Computed values

GGA-PBEsol predicts that Ga2SbP2As (space group Pmm2) has a formation energy of 0.02 eV per atom.
r2SCAN meta-GGA predicts that NbZrP2 (space group P-6m2) (pressure: 5 GPa) has a volume per atom of 16.8 Å^3/atom.